First-principles data

compound	system	method	remark	solution energy with a gas-phase Ir atom as reference [eV]
excess Ir atom in non-crystalline HfSiO$_4$	charge state -1, E$_F$ at midgap, averaged over the lowest-energy site of each cell	DD-PBE0 on r2SCAN geometries	not checked against measurements; a learned potential made the glass	-1.90